Simulation summary

## initially unpassivated In0.5Ga0.5As(110) with chlorine adsorbed to an areal density of 4.1 atoms/nm², 1.46 nm² surface cell
r2SCAN+rVV10 results
remark: a rebuilt layer, which a real surface needn't reach; the alloy is an ordered stand-in
Q_Bader (mean, before modification) of surface Ga that ends up bonded to 1 added Cl: 0.67 e
average Bader charge on surface Ga atoms with 1 added Cl, after surface modification: 0.86 e
average backbond length to As before the modification for surface Ga bound to 1 of the added Cl (intact backbonds only): 2.428 angstrom
⟨d(Ga–As)⟩ of the intact back bonds after modification for surface Ga bonded to 1 of the added Cl atoms: 2.457 angstrom

## AlN(0001) with a 3:4 F:top-layer Al ratio, after substitution of 2.0 N nm⁻² by 3 F apiece, 1.00 nm² surface cell
r2SCAN+rVV10 results
remark: a rebuilt layer, which a real surface needn't reach; the polar slab has an unscreened field
average Bader charge before modification on lifted surface Al bonded to 1 added F: 2.52 e
⟨q_Bader⟩ after modification, lifted surface Al bonded to 1 added F: 2.63 e
mean length of the intact back bonds to F before the modification (lifted surface Al bonded to 1 F of the added atoms): 2.120 Å
mean length of the intact back bonds to F after the modification (lifted surface Al bonded to 1 F of the added atoms): 1.726 Å